DFT results

crystal & space group & method & magnetic moment [μB per atom] \\
\hline
Fe6Ti4O15 & P-1 & r2SCAN+U & 0.00 \\